DFT results

- amorphous SiO2 with 4.1 OH per nm², reaction C2H3O2* + H* → AcOH at a full inhibitor layer of acetic acid (bound by AcOH + OH* → C2H3O2* + H2O; 3.4 per nm²), 1.45 nm² cell: transition-state theory on rev-vdW-DF2//r²SCAN+rVV10 (remark: r2SCAN+rVV10 missed its lab check on layers' densities and losses; one patch of a glass that a learned potential made; the loss may only thin the layer; the slab has a lower form) base-10 logarithm of the per-site net rate in s⁻¹ at 150 °C, assuming no competing reactions -2.1, base-10 logarithm of the per-site net rate in s⁻¹ at 250 °C, assuming no competing reactions 0.8, base-10 logarithm of the per-site net rate in s⁻¹ at 350 °C, assuming no competing reactions 2.8, base-10 logarithm of the per-site net rate in s⁻¹ at 450 °C, assuming no competing reactions 4.2
- bare Ru(0001), reaction Hf(NMe2)4 → C8H23HfN4* + H* (by C-H scission; Hf(NMe2)4 = tetrakis(dimethylamido)hafnium) at a full inhibitor layer of 1,2,4-triazole (bound by triazole → C2H3N3*; 3.8 per nm²), less one molecule per cell,, 1.57 nm² cell, gas at 10 Pa: transition-state theory on optB88-vdW//r²SCAN+rVV10 (remark: not checked against measurements; an unconfirmed saddle; assumes that the H is carried off; with estimated vibrations) base-10 logarithm of the per-site net rate in s⁻¹ at 150 °C, assuming no competing reactions -1.2, base-10 logarithm of the per-site net rate in s⁻¹ at 250 °C, assuming no competing reactions -2.2, base-10 logarithm of the per-site net rate in s⁻¹ at 350 °C, assuming no competing reactions -2.9
- bare TiN(100), reaction Si(nBu)(OH)3 → Si(nBu)(OH)2* + OH* (Si(nBu)(OH)3 = butyltrihydroxysilane), 1.16 nm² cell, gas at 10 Pa: transition-state theory on r²SCAN+rVV10 (remark: this method missed its lab check on sticking probabilities; the product can fall back, so it assumes a further step that takes 1 s; with estimated vibrations) base-10 logarithm of the per-site net rate in s⁻¹ at 150 °C, assuming no competing reactions -4.1, base-10 logarithm of the per-site net rate in s⁻¹ at 250 °C, assuming no competing reactions -3.0, base-10 logarithm of the per-site net rate in s⁻¹ at 350 °C, assuming no competing reactions -2.8, base-10 logarithm of the per-site net rate in s⁻¹ at 450 °C, assuming no competing reactions -4.5
- bare W(110), reaction Mo(cht)(CO)3 → C10H7MoO3* + H* (by C-H scission; Mo(cht)(CO)3 = tricarbonyl(cycloheptatriene)molybdenum) at a full inhibitor layer of trimethoxy(propyl)silane (bound by Si(nPr)(OMe)3 → SiC5H13O2* + CH2O* + ½ H2; 2.0 per nm²), 1.48 nm² cell, gas at 10 Pa: transition-state theory on rev-vdW-DF2//r²SCAN+rVV10 (remark: not checked against measurements; a product has no bond to the surface, and might desorb; an unconfirmed saddle; the inhibitors move aside, over an unknown barrier; with estimated vibrations) base-10 logarithm of the per-site net rate in s⁻¹ at 150 °C, assuming no competing reactions -19.4, base-10 logarithm of the per-site net rate in s⁻¹ at 250 °C, assuming no competing reactions -16.6, base-10 logarithm of the per-site net rate in s⁻¹ at 350 °C, assuming no competing reactions -14.6
- bare Mo(110) slab, reaction Mo(NMe2)4 → C8H23MoN4* + H* (by C-H scission; Mo(NMe2)4 = tetrakis(dimethylamido)molybdenum), 1.12 nm² surface unit cell, gas-phase pressure of 10 Pa: transition-state theory on optB88-vdW//r²SCAN+rVV10 (remark: r2SCAN+rVV10 missed its lab check on sticking probabilities; other bonds change too; the adsorbed molecule has a nearly broken bond; with estimated vibrations) base-10 logarithm of the per-site net rate in s⁻¹ at 150 °C, assuming no competing reactions 4.2, base-10 logarithm of the per-site net rate in s⁻¹ at 250 °C, assuming no competing reactions 4.1, base-10 logarithm of the per-site net rate in s⁻¹ at 350 °C, assuming no competing reactions 4.1, base-10 logarithm of the per-site net rate in s⁻¹ at 450 °C, assuming no competing reactions 4.1
- NH2/NH-terminated amorphous Si3N4 (4.3 NH2/nm², 4.3 NH/nm²), reaction N-H* + Ru(EtCp)(dmpd) → N-Ru(dmpd)* + EtCpH (Ru(EtCp)(dmpd) = (2,4-dimethylpentadienyl)(ethylcyclopentadienyl)ruthenium) at a full inhibitor layer of acetic acid (bound by AcOH + NH2* → C2H3O2* + NH3; 4.3 per nm²), less one molecule per cell,, 1.16 nm² surface unit cell, gas-phase pressure of 10 Pa: transition-state theory on HSE06-D3(BJ)//r²SCAN+rVV10 (remark: not checked against measurements; a spectator ligand has slipped on or left its metal; its edge-sharing tetrahedra may be unusually reactive; one patch of a glass that a learned potential made; the slab has a lower form; with estimated vibrations) base-10 logarithm of the per-site net rate in s⁻¹ at 150 °C, assuming no competing reactions -28.8, base-10 logarithm of the per-site net rate in s⁻¹ at 250 °C, assuming no competing reactions -23.8, base-10 logarithm of the per-site net rate in s⁻¹ at 350 °C, assuming no competing reactions -20.4
- bare Co(0001) slab, reaction Ru(dmbd)(CO)3 → Ru(dmbd)(CO)2* + CO* (Ru(dmbd)(CO)3 = tricarbonyl(2,3-dimethylbutadiene)ruthenium), 0.84 nm² surface unit cell, gas-phase pressure of 10 Pa: transition-state theory on rev-vdW-DF2//r²SCAN+rVV10 (remark: this method missed its lab check on sticking probabilities) base-10 logarithm of the per-site net rate in s⁻¹ at 150 °C, assuming no competing reactions 4.2, base-10 logarithm of the per-site net rate in s⁻¹ at 250 °C, assuming no competing reactions 4.1, base-10 logarithm of the per-site net rate in s⁻¹ at 350 °C, assuming no competing reactions 4.1, base-10 logarithm of the per-site net rate in s⁻¹ at 450 °C, assuming no competing reactions 4.0
- amorphous Al2O3 with 7.2 OH per nm², reaction O-H* + MoCl5 → O-MoCl4* + HCl at a full inhibitor layer of butylsilane (bound by SiH3(nBu) + H* → SiC4H11* + H2; 2.7 per nm²), 1.11 nm² cell, gas at 10 Pa: transition-state theory on rev-vdW-DF2//r²SCAN+rVV10 (remark: not checked against measurements; an unconfirmed saddle; one patch of a glass that a learned potential made; the separated products may be too high; the slab has a lower form; with estimated vibrations) base-10 logarithm of the per-site net rate in s⁻¹ at 250 °C, assuming no competing reactions -5.7, base-10 logarithm of the per-site net rate in s⁻¹ at 400 °C, assuming no competing reactions -5.0, base-10 logarithm of the per-site net rate in s⁻¹ at 550 °C, assuming no competing reactions -4.5
- wurtzite-type CoO(0001) surface with a bridging OH coverage of 5.7 nm⁻² (model of the native oxide of Co), reaction [C6H5N]H* + Ru(EtCp)2 → [C6H5N]Ru(EtCp)* + EtCpH (Ru(EtCp)2 = bis(ethylcyclopentadienyl)ruthenium) at a full inhibitor layer of aniline (bound by aniline + OH* → C6H6N* + H2O; 3.6 per nm²), 1.40 nm² surface unit cell, gas-phase pressure of 10 Pa: transition-state theory on r²SCAN+rVV10 (remark: not checked against measurements; from a constrained structure, not a true saddle; the final products' energy is unknown; with estimated vibrations) base-10 logarithm of the per-site net rate in s⁻¹ at 150 °C, assuming no competing reactions -57.8, base-10 logarithm of the per-site net rate in s⁻¹ at 250 °C, assuming no competing reactions -47.0, base-10 logarithm of the per-site net rate in s⁻¹ at 350 °C, assuming no competing reactions -39.6
- a-InGaZnO4 with an OH site density of 6.9 sites/nm², reaction HfCl4 → HfCl3* + Cl*, 1.16 nm² surface unit cell, gas-phase pressure of 10 Pa: transition-state theory on optB88-vdW//r²SCAN+rVV10 (remark: r2SCAN+rVV10 missed its lab check on sticking probabilities; a lower path may exist; an unconfirmed saddle; includes a rearrangement of the surface; one patch of a glass that a learned potential made; other bonds change too; the adsorbed molecule has a nearly broken bond; the product can fall back, so it assumes a further step that takes 1 s; the slab has a lower form; with estimated vibrations) base-10 logarithm of the per-site net rate in s⁻¹ at 150 °C, assuming no competing reactions -3.1, base-10 logarithm of the per-site net rate in s⁻¹ at 250 °C, assuming no competing reactions -0.4, base-10 logarithm of the per-site net rate in s⁻¹ at 350 °C, assuming no competing reactions 0.1, base-10 logarithm of the per-site net rate in s⁻¹ at 450 °C, assuming no competing reactions 0.2
- a-HfO2 with an OH site density of 6.7 sites/nm², reaction C6H13S* + H* → HexSH at a full inhibitor layer of hexanethiol (bound by HexSH + OH* → C6H13S* + H2O; 4.2 per nm²), 1.19 nm² of surface per supercell: transition-state theory on ωB97M-V//r²SCAN+rVV10 (remark: r2SCAN+rVV10 missed its lab check on layers' densities and losses; one patch of a glass that a learned potential made; the loss may only thin the layer) base-10 logarithm of the per-site net rate in s⁻¹ at 150 °C, assuming no competing reactions 3.4, base-10 logarithm of the per-site net rate in s⁻¹ at 250 °C, assuming no competing reactions 6.4, base-10 logarithm of the per-site net rate in s⁻¹ at 350 °C, assuming no competing reactions 8.3, base-10 logarithm of the per-site net rate in s⁻¹ at 450 °C, assuming no competing reactions 9.5
- Si(100)-(2×1), with one H on each dimer atom, reaction SnCl4 → SnCl3* + Cl*, 1.18 nm² cell, gas at 10 Pa: transition-state theory on rev-vdW-DF2//r²SCAN+rVV10 (remark: this method missed its lab check on sticking probabilities; with estimated vibrations) base-10 logarithm of the per-site net rate in s⁻¹ at 150 °C, assuming no competing reactions -14.8, base-10 logarithm of the per-site net rate in s⁻¹ at 250 °C, assuming no competing reactions -11.9, base-10 logarithm of the per-site net rate in s⁻¹ at 350 °C, assuming no competing reactions -9.9, base-10 logarithm of the per-site net rate in s⁻¹ at 450 °C, assuming no competing reactions -8.5
- a-Ta2O5 with an OH site density of 4.7 sites/nm², reaction O-H* + Ru(EtCp)(dmpd) → O-Ru(EtCp)* + Hdmpd (Ru(EtCp)(dmpd) = (2,4-dimethylpentadienyl)(ethylcyclopentadienyl)ruthenium), 1.27 nm² surface unit cell, gas-phase pressure of 10 Pa: transition-state theory on ωB97M-V//r²SCAN+rVV10 (remark: r2SCAN+rVV10 missed its lab check on sticking probabilities; a lower path may exist; one patch of a glass that a learned potential made; the product can fall back, so it assumes a further step that takes 1 s; the saddle may be that of another motion; the slab has a lower form; with estimated vibrations) base-10 logarithm of the per-site net rate in s⁻¹ at 150 °C, assuming no competing reactions -6.6, base-10 logarithm of the per-site net rate in s⁻¹ at 250 °C, assuming no competing reactions -3.7, base-10 logarithm of the per-site net rate in s⁻¹ at 350 °C, assuming no competing reactions -2.2, base-10 logarithm of the per-site net rate in s⁻¹ at 450 °C, assuming no competing reactions -1.3
- amorphous MoO3 slab with a surface OH density of 4.1 per nm², modeling the native oxide on molybdenum, reaction AcOH → OAc* + H* (by O-H scission; AcOH = acetic acid), 1.46 nm² surface unit cell, gas-phase pressure of 10 Pa: transition-state theory on optB88-vdW//r²SCAN+rVV10 (remark: r2SCAN+rVV10 missed its lab check on sticking probabilities; a lower path may exist; one patch of a glass that a learned potential made; the product can fall back, so it assumes a further step that takes 1 s; with estimated vibrations) base-10 logarithm of the per-site net rate in s⁻¹ at 150 °C, assuming no competing reactions -7.7, base-10 logarithm of the per-site net rate in s⁻¹ at 250 °C, assuming no competing reactions -8.8, base-10 logarithm of the per-site net rate in s⁻¹ at 350 °C, assuming no competing reactions -9.7, base-10 logarithm of the per-site net rate in s⁻¹ at 450 °C, assuming no competing reactions -10.3
- a-TiO2 with an OH site density of 4.1 sites/nm², reaction C5H13O3Si* + H* → C5H14O3Si at a full inhibitor layer of trimethoxy(propyl)silane (bound by Si(nPr)(OMe)3 + H* → SiC5H13O2* + CH4O; 2.0 per nm²), 1.46 nm² of surface per supercell: transition-state theory on rev-vdW-DF2//r²SCAN+rVV10 (remark: r2SCAN+rVV10 missed its lab check on layers' densities and losses; one patch of a glass that a learned potential made; the loss may only thin the layer; with estimated vibrations) base-10 logarithm of the per-site net rate in s⁻¹ at 150 °C, assuming no competing reactions -6.2, base-10 logarithm of the per-site net rate in s⁻¹ at 250 °C, assuming no competing reactions -1.2, base-10 logarithm of the per-site net rate in s⁻¹ at 350 °C, assuming no competing reactions 2.2, base-10 logarithm of the per-site net rate in s⁻¹ at 450 °C, assuming no competing reactions 4.6
- hydroxylated m-ZrO2(-111) with 4.5 × 10¹⁴ bridging OH/cm², reaction O-H* + Hf(NMe2)4 → O-Hf(NMe2)3* + HNMe2 (Hf(NMe2)4 = tetrakis(dimethylamido)hafnium) at a full inhibitor layer of aniline (bound by aniline + OH* → C6H6N* + H2O; 2.3 per nm²), less one molecule per cell,, 1.33 nm² surface unit cell, gas-phase pressure of 10 Pa: transition-state theory on rev-vdW-DF2//r²SCAN+rVV10 (remark: not checked against measurements; other bonds change too; with estimated vibrations) base-10 logarithm of the per-site net rate in s⁻¹ at 150 °C, assuming no competing reactions 4.1, base-10 logarithm of the per-site net rate in s⁻¹ at 250 °C, assuming no competing reactions 4.1, base-10 logarithm of the per-site net rate in s⁻¹ at 350 °C, assuming no competing reactions 3.4
- NH2/OH/NH-terminated amorphous Si2N2O (1.7, 3.4 and 3.4 groups/nm², respectively), reaction N-H* + MoF6 → N-MoF5* + HF, 1.18 nm² surface unit cell, gas-phase pressure of 10 Pa: transition-state theory on optB88-vdW//r²SCAN+rVV10 (remark: r2SCAN+rVV10 missed its lab check on sticking probabilities; includes a surface proton's move; its edge-sharing tetrahedra may be unusually reactive; one patch of a glass that a learned potential made; other bonds change too; the adsorbed by-product has given its proton to another atom; the slab has a lower form; with estimated vibrations) base-10 logarithm of the per-site net rate in s⁻¹ at 150 °C, assuming no competing reactions -1.1, base-10 logarithm of the per-site net rate in s⁻¹ at 250 °C, assuming no competing reactions -1.2, base-10 logarithm of the per-site net rate in s⁻¹ at 350 °C, assuming no competing reactions -1.2, base-10 logarithm of the per-site net rate in s⁻¹ at 450 °C, assuming no competing reactions -1.2
- bare Cu(111), reaction HfCp(NMe2)3 → C11H22HfN3* + H* (by C-H scission; HfCp(NMe2)3 = (cyclopentadienyl)tris(dimethylamido)hafnium) at a full inhibitor layer of pyridine (bound by pyridine → C5H4N* + ½ H2; 4.7 per nm²), 1.48 nm² cell, gas at 10 Pa: transition-state theory on r²SCAN+rVV10 (remark: not checked against measurements; a product has no bond to the surface, and might desorb; assumes that the H is carried off; the inhibitors move aside, over an unknown barrier; with estimated vibrations) base-10 logarithm of the per-site net rate in s⁻¹ at 150 °C, assuming no competing reactions -25.8, base-10 logarithm of the per-site net rate in s⁻¹ at 250 °C, assuming no competing reactions -21.4, base-10 logarithm of the per-site net rate in s⁻¹ at 350 °C, assuming no competing reactions -18.3